ωB97X-D3(BJ) predicts that gaseous SiH(NMe2)3⁺ (doublet, cation of: tris(dimethylamino)silane (3DMAS)) has a Si-H distance (center to ligand) of 1.475 Å, a shortest Si-N distance (center to ligand) of 1.676 Å, a longest Si-N distance (center to ligand) of 1.756 Å, a smallest H-Si-N angle of 106 degrees, a largest H-Si-N angle of 122 degrees and a smallest N-Si-N angle of 97 degrees. DFT-r2SCAN predicts that an oxygen–hydrogen defect pair (O<sub>i</sub>–H<sub>i</sub>) in diamond cubic Si (charge -1, Cs symmetry, local vibrational mode: the 5th highest of 5, mostly of atoms other than the defect's H and O) has a share of the mode's kinetic energy (on a Si 1.60 Å from the defect's O) of 0.43, a share of the mode's kinetic energy (on a Si 1.63 Å from the defect's H) of 0.42 and a share of the mode's kinetic energy (on the defect's O) of 0.04.